DFT results

BaPd3Sn2 (P6mm) | r²SCAN | density ρ: 8.51 g/cm^3 | energy above the lowest-energy combination of other phases: 42 meV per atom | cohesion energy: 4.13 eV per atom | electronic DOS g(E_F): 0.401 per eV per atom
AlGeTe (R-3m) | r²SCAN | magnetization M: 0.00 μ_B/atom
Cu3AsTe4 (I-42m) | r²SCAN | shear modulus μ: 22 GPa | Young's modulus (Y): 58 GPa
Al3AsSe3 (Cm) | r²SCAN | average volume per atom: 24.6 Å³ per atom
(101)-oriented Na3CuTe2 surface (Pnma) | r²SCAN+rVV10 | valence band maximum below the vacuum level: 2.29 eV
CdSc2O4 (Fd-3m) | r²SCAN+rVV10 | calculated energy band gap: 3.43 eV
La3Ga5GeO14 (P3) | r²SCAN (remark: without LO-TO splitting) | highest-frequency Γ mode without LO–TO splitting: 772 cm-1
Fe4Pt (I4/m) | Meep, on r²SCAN | extinction ratio of the wire grid at 248 nm: 21.7 dB | WGP transmission T (λ = 248 nm): 47 %